Calculated properties

Ga<sub>8</sub>Pt<sub>6</sub>Ge in R-3, no. 148, (10-11) slab, 11.8 Å slab / BEEF-vdW / workfunction: 4.80 eV
Sn<sub>8</sub>AgAu<sub>6</sub> in R-3, no. 148, (10-11) slab, 13.1 Å slab / HSE / workfunction: 4.39 eV
NbS<sub>2</sub>, As substituting for S (As<sub>S</sub>) in a sheet, 1 out of 24 / r²SCAN / workfunction: 5.55 eV
Ru<sub>2</sub>CsAs<sub>2</sub> in I4/mmm, no. 139, (101) slab, 15.5 Å slab / HSE / workfunction: 3.95 eV
RuWTa<sub>4</sub> in P4/mmm, no. 123, (110) slab, 6.8 Å slab / GGA-PBEsol / workfunction: 4.70 eV
GaRu<sub>3</sub>Ti<sub>2</sub> in P-3m1, no. 164, (10-10) slab, 11.1 Å slab / GGA-PBEsol / workfunction: 4.21 eV
FePt8, (100) film, about 8 Å thick ({110} on the underlying cubic axes), with Pd for the outermost Pt / r²SCAN / workfunction: 4.55 eV
IrCaP in P2<sub>1</sub>3, no. 198, (001) slab, 9.2 Å slab / GGA-PBEsol / workfunction: 3.95 eV
Pt<sub>2</sub>YCa in Fm-3m, no. 225, (110) slab, 12.1 Å slab / HSEsol / workfunction: 3.08 eV
SnMg<sub>2</sub>SrSi in I4mm, no. 107, (100) slab, 9.2 Å slab / r²SCAN+D3(BJ)-ATM+SOC / workfunction: 3.35 eV
UCs<sub>2</sub>Br<sub>6</sub> in Fm-3m, no. 225, (111) slab, 6.4 Å slab / GGA-PBEsol (remark: doubtful) / workfunction: 4.08 eV
CoHfGe in Pnma, no. 62, (001) slab, 10.7 Å slab / HSE / workfunction: 3.72 eV